Simulation summary

When F trapped at a vacancy of Ta in TiTaN₂ [I4₁/amd] (nearest neighbours of F: 6 N, 2 Ta, 1 Ti, one Ti displaced from its lattice site to an Ta site) is calculated with r2SCAN (remark: the real crystal is probably full of vacancies, unlike this ideal one), the vibrational energy ħω of F in the fixed host (lowest of three modes) is 34 meV, the vibrational energy ħω of F in the fixed host (middle of three modes) is 57 meV and the vibrational energy ħω of F in the fixed host (highest of three modes) is 61 meV. We ran r2SCAN on As migration along the Σ5 (210)[001] symmetric tilt grain boundary in fcc Rh (remark: this method missed its lab check) and found that its activation energy including any defect formation (along [001]) is 1.56 eV, its activation energy including any defect formation (along [1-20]) is 2.17 eV, its activation energy in the easiest direction minus the bulk's is -1.18 eV and its activation energy in the easiest direction minus the bulk's, plus the segregation energy is -2.45 eV.